{"compound": "a single Ag adatom on Ta(110) under 1.5% of biaxial compression", "method": "r2SCAN+rVV10", "adatom–Ta bond length (shortest) at the lowest-barrier diffusion transition state [angstrom]": 2.72, "transition-state height above the clean surface's topmost atom, for the lowest-barrier hop [angstrom]": 2.25, "net atomic charge from Bader analysis at the saddle of the easiest hop [e]": -0.36, "adatom local spin magnetic moment, magnitude, by Hirshfeld analysis at the saddle of the minimum-barrier hop [Bohr magnetons]": 0.00}